First-principles data

[HSE06+BSE] hexagonal La2O3 (P-3m1) (remark: doubtful): binding energy of the lowest direct exciton = 0.560 eV, refractive index at 589 nm with excitons = 2.167 [observed: refractive index = 2]
[HSE06+BSE] CaCu2S2(11-20) surface (P-3m1), 3.8 Å thin film: binding energy of the lowest direct exciton = 1.018 eV, energy of the lowest bright exciton = 1.365 eV
[HSE06+BSE] tetragonal YNbO4 (I41/a): binding energy of the lowest direct exciton = 0.951 eV, energy of the lowest bright exciton = 4.892 eV, onset of strong absorption (10 per μm) = 5.127 eV, reflectance at 589 nm = 14.11 %, refractive index at 589 nm = 2.203
[HSE06+BSE] TlSO2F (P21/m): binding energy of the lowest direct exciton = 1.427 eV, energy of the lowest bright exciton = 3.745 eV, refractive index at 589 nm with excitons = 1.904
[HSE06+BSE] ScBiTe3 (R3m), two-dimensional structure, 1L: binding energy of the lowest direct exciton = 0.299 eV, energy of the lowest bright exciton = 1.573 eV
[HSE06+BSE] Cd2SSe (I41/amd), (110) surface, 3.9 Å film: binding energy of the lowest direct exciton = 0.791 eV, energy of the lowest bright exciton = 1.056 eV
[HSE06+BSE] Ca2SCl2 (P-3m1): binding energy of the lowest direct exciton = 0.848 eV, energy of the lowest bright exciton = 4.493 eV, refractive index at 589 nm with excitons = 1.993
[HSE06+BSE] WMoS3Se (Pmc21), two-dimensional structure, 1L: binding energy of the lowest direct exciton = 0.524 eV, energy of the lowest bright exciton = 1.768 eV
[HSE06+BSE] SrGeF6 (P312): binding energy of the lowest direct exciton = 2.738 eV, energy of the lowest bright exciton = 6.588 eV, refractive index at 589 nm with excitons = 1.436
[HSE06+BSE] GeSe (R-3m), two-dimensional structure, layer count 3: binding energy of the lowest direct exciton = 0.254 eV, energy of the lowest bright exciton = 0.921 eV
[HSE06+BSE] ordered In0.25Ga0.75Se (Cm), two-dimensional structure, 1L: binding energy of the lowest direct exciton = 0.531 eV
[HSE06+BSE] InAlS2 (C2), (100) surface, 5.0 Å film: binding energy of the lowest direct exciton = 1.312 eV, energy of the lowest bright exciton = 2.349 eV
[G0W0+BSE] YCuMo2O8 (P-1): binding energy of the lowest direct exciton = 0.480 eV
[HSE06+BSE] BaAgSeF(100) surface (P4/nmm), 4.3 Å thin film: binding energy of the lowest direct exciton = 1.390 eV, energy of the lowest bright exciton = 0.698 eV
[HSE06+BSE] CsKSiF2Br2Cl2 (F222): binding energy of the lowest direct exciton = 1.560 eV, energy of the lowest bright exciton = 4.188 eV, refractive index at 589 nm with excitons = 1.753
[HSE06+BSE] KAuS3(001) surface (C2/c), 3.4 Å thin film: binding energy of the lowest direct exciton = 2.319 eV, energy of the lowest bright exciton = 1.619 eV